DFT results

Formula & Space group & Method & Largest lasting moment of a d shell in the paramagnet [μB] & Largest instantaneous moment of a d shell [μB] & Mass enhancement of the quasiparticles \\
\hline
Co6NiGe4 & P3m1, trigonal & PBEsol+DMFT & 0.552 & 1.508 & 1.706 \\